At the RPBE//rev-vdW-DF2 level, cyclo[C(CCH2)CHCHCHCH] adsorbed on Ni-terminated δ-Ni2Si(100) (axes b < a < c) precovered with 15.3 Si per nm² (A = 1.05 nm²) (remark: the same calculation in rev-vdW-DF2 missed its lab check on clean surfaces; the surface itself rearranges) shows an energy of adsorption (negative = exothermic) of -0.90 eV and an adsorption energy relative to that on the clean surface (positive = destabilized) of 0.46 eV.

At the rev-vdW-DF2//r2SCAN+rVV10 level, the reaction 1/2 S2(g) → S(surface) on initially unpassivated gold (100) surface with sulfur adsorbed to an areal density of 3.0 atoms/nm² (cell area 1.34 nm²) (remark: r2SCAN+rVV10 missed its lab check) shows a coverage-averaged reaction energy, 0 → this coverage of -1.38 eV and a mean reaction energy between 0.7 nm⁻² and this coverage of -1.40 eV.

According to RPBE, W solute at a Σ27 [1-10](115) symmetric tilt GB in FCC Cu (area per solute atom of 1.00 nm²) (remark: only its sign in r2SCAN was checked against measurements) has a Rice-Wang change in cleavage work per impurity atom (negative when embrittling), impurity at its minimum-energy site on either cleaved surface of 0.05 eV.

According to PBEsol ΔSCF on r2SCAN+rVV10 geometries, an N atom (in C8H20N2Si; bonded to H, C and Si) of reacted SiH2(NHtBu)2 (split into C8H20N2Si (on Ir) and 2 × H (on Ir)) on bare Ir(111) (coverage 0.63 per nm²) (remark: not checked against measurements; other products may be lower) has a core-level N 1s binding-energy shift (relative to N bonded to H, C and Si in gaseous SiH2(NHtBu)2, after adding the adsorbate-free surface's work function) of -0.23 eV.

According to LDA, rutile TiO2 with 1 P for Ti and 1 N for O in 16 formula units (lowest arrangement found, stress-free, space group Cm, the ideal rutile cell's axes a ≤ b) (remark: the same calculation in r2SCAN+rVV10 missed its lab check; the rutile cell is partly reconstructed; the rutile cell can't hold a distortion that may lower it; the cell is polar, so this may be a frozen ferroelectric's response; undoped rutile TiO2 comes out much too soft) has a soft-mode frequency (E ∥ a) of 160 cm-1, a soft TO mode frequency for E ∥ b of 139 cm-1, a frequency of the soft mode polarized along c of 91 cm-1, a Δε_soft/ε_ion along a of 0.13, a fraction of the b-axis ionic permittivity due to the soft mode of 0.14 and a fractional soft-mode contribution to ε_ion along c of 0.22.

At the HSE level, Os_Zr in baddeleyite (ZrO2) (charge +2, spin 1, about C1 symmetry, nucleus: O with 1 Os at 1.88 Å and 2 Zr at 2.24 to 2.29 Å, 1.88 Å from the atom with the most spin) shows a smallest-magnitude principal value of the ¹⁷O hyperfine tensor of -3.77 MHz, an oxygen-17 hyperfine interaction tensor eigenvalue with the middle absolute value of 4.95 MHz, a largest-magnitude principal value of the ¹⁷O hyperfine tensor of -25.7 MHz and a core contribution to the ¹⁷O Fermi contact term of 9.21 MHz.

According to r2SCAN+rVV10, a Cl atom (bonded to Sn, and to Al of the surface) of intact adsorbed SnCl4 on clean (0001)-oriented α-Al2O3 surface (coverage 0.73 × 10¹⁴ cm⁻²) (remark: partly dissociated, with a bond stretched by over 18%; at best metastable, as a reacted form is lower) has a Cl–Sn bond length of 2.65 Å, an adsorbate–substrate bond distance d(Cl–Al) of 2.23 Å and a z − z(top heavy atom of the adsorbate-free surface) of 2.5 Å.

At the transition-state theory on r2SCAN+rVV10 level, the etch step *GaBr + HBr(g) → *GaBr-Br + H (on 1 Sb), where Br is shared with Ga (HBr splitting its H-Br bond; once the site has reacted with 1 HBr) on clean (110) facet of GaSb (in-plane cell area of 1.58 nm²) (remark: not checked against measurements; a barrierless path may exist; a higher saddle may lie on the way; the molecule first splits at other atoms; the saddle covers only a later part of the step) shows a log10(r/s⁻¹) for barrier crossing per vacant site from the gas at 1 Torr and 250 °C of 4.6, a log10(r/s⁻¹) for barrier crossing per vacant site from the gas at 1 Torr and 600 °C of 3.9, a decadic logarithm of the rate coefficient in s⁻¹ for passage over the barrier from the path's initial configuration at 25 °C of -2.7, a decadic logarithm of the rate coefficient in s⁻¹ for passage over the barrier from the path's initial configuration at 250 °C of 3.9 and a decadic logarithm of the rate coefficient in s⁻¹ for passage over the barrier from the path's initial configuration at 600 °C of 7.4.

According to HSE, Na_i in B1 PbSe has a shortest Na–Se bond length, q = +1 of 2.77 Å.

According to HSE06 (relaxed in HSE06) + transition-state theory with r2SCAN prefactors, V_O in a-In-Ga-Zn-O (In:Ga:Zn = 4:2:3) (independent structural model 3 with 168 atoms) (remark: a learned potential made the glass; not checked against measurements; corrected for the glass's own relaxation) has a log10 D0 (cm²/s), q = +2, 100–400 °C of 0.0.

At the rev-vdW-DF2 level, CH3CHCH3/NiAl(100) (Al-terminated) shows a shortest C-Al distance (adsorbate C, surface Al) of 2.04 Å and a d(C–C) in the adsorbate of 1.53 Å.

At the binary-encounter-Bethe (BEB) theory on G0W0 levels//ωB97X-D3(BJ) level, gaseous Ti(OiPr)4 (name: tetraisopropoxotitanium (TTIP)) (remark: not checked against measurements) shows a total electron ionization cross section at 70 eV of 46.3 Å², a total electron ionization cross section at 100 eV of 45.6 Å², a total electron ionization cross section at 200 eV of 36.8 Å², a total electron ionization cross section at 500 eV of 21.8 Å² and a total electron ionization cross section at 1000 eV of 13.3 Å².